Computed values

O vacancy plus F close to the interface between Al₂O₃ and the (0001) face of Al₀.₂₅Ga₀.₇₅N, N-face (000-1) Al₀.₂₅Ga₀.₇₅N/a-Al₂O₃ interface 2, 1.1 Å into the Al₂O₃ by r²SCAN (remark: one site in one model; shallow levels aren't counted) -> stable charge across the gap of Al0.25Ga0.75N 1 e
near-interface Si dangling bond (three N neighbours) with an extra H, Si₃N₄ on polar-face Al₀.₂₅Ga₀.₇₅N, N-face (000-1) Al₀.₂₅Ga₀.₇₅N/a-Si₃N₄ interface 2, 5.1 Å into the Si₃N₄ by HSE06 (remark: one site in one model; shallow levels aren't counted; a lower structure may be missing; a form with H as a separate proton is probably lower) -> stable charge across the gap of Al0.25Ga0.75N 0.00 e